Simulation summary

Formula  Symmetry  Functional  Re εr at 633 nm wavelength  Dielectric loss factor ε″ at 633 nm wavelength
As2 C1 P1 Ti4  No. 164  r²SCAN  0.49  19
Y2Au3Ga4Al  P-4m2  r²SCAN  -0.97  20
Bi1 Pd3 Sn4 Sr2  No. 115  r²SCAN  -5.1  15
Al2 Ba3 In4  No. 12  r²SCAN  2.9  5.8
Cu2 Ga8 Pd1  No. 12  r²SCAN  -28  29
Co1 Fe1 Zr2  No. 225  r²SCAN  8.7  25
As3 Sr1 Zn3  No. 176  r2SCAN+rVV10  4.7  1.9
Au1 Ba2 Ge1 Rh1  No. 129  r²SCAN  -2.3  10
As2 Ba1 Ir1  No. 63  r²SCAN  1.5  14
Ba1 Ir1 Sn1  No. 12  r²SCAN  3.8  13
C15 Laves phase BaPd2  No. 227  r²SCAN  5.9  25
Ge3 Rh1 Sc2  No. 8  r²SCAN  1.2  23
Ir1 Rh1 Ti2  No. 63  r²SCAN  7.6  24
Cu2 Li1 Np1 P2  No. 164  r²SCAN  10  15
Heusler Ni2MnAl  -  r²SCAN  1.2  12
Ag6AuBi  P4/mmm  r²SCAN  -15  11
Ag3Bi3SnSe8  R-3m  r2SCAN+rVV10  32  14
ordered Rh2As0.8P0.2  No. 166  r²SCAN  1.2  16
As3 Ca1 Ni4  No. 123  r²SCAN  -2.0  12
As2 Ni8 P1  No. 12  r²SCAN  -4.1  19
Pd1 Sm1 Tl1  No. 189  r²SCAN  2.6  22
Ac2 C2 I1  No. 15  r2SCAN+rVV10  4.9  8.9
La1 Sc1 Si1  No. 139  r²SCAN  4.1  17
B4 Ca1 Hf1 Ru6  No. 47  r²SCAN  -0.64  13